DFT results

| compound | space group | case | functional | IP [eV] | measured |
|---|---|---|---|---|---|
| MoO3 | Pc | (10-1) surface plane, terminated by a half-occupied layer of O over 2 O and Mo2O, from the bulk band edges | HSE06 | 9.99 | MoO3 (Pnma): ionisation energy = 9.5 eV |